| Compound | Symmetry | Case | Method | Result |
|---|---|---|---|---|
| ordered Sn0.125Si0.375Ge0.5 | Amm2, no. 38 | under an applied pressure of 3 GPa | DFT (PBE) | length of lattice vector a 4.009 Å; unit cell dimension b 8.041 Å; c lattice constant 11.36 Å; ρ 4.475 g/cc; average distance from each atom to its closest neighbor 2.424 Å; shortest Ge nearest-neighbour distance 2.378 Å |
| CuAg2Co | P2/m, no. 10 | under biaxial strain of -1.6% in the (010) plane | DFT (PBEsol) | density of states within about 0.2 eV of the Fermi energy 0.940 states/eV per atom; ⟨v_F⟩ 2.874 10⁵ m/s; spin polarization around the Fermi energy -69.48 %; largest single-site spin moment (m_max) 1.644 μB; energy relative to the unstrained structure 6.319 meV per atom |